anatase TiO2 with 2 La for Ti and 1 W for Ti in 8 formula units, lowest arrangement found, stress-free, space group P1, the ideal anatase cell's axes a ≤ b
functional: PBEsol
remark: not checked against measurements; the anatase cell is probably only metastable; the anatase cell is partly reconstructed
maximum deviation of the cell angles from 90°: 11.4 deg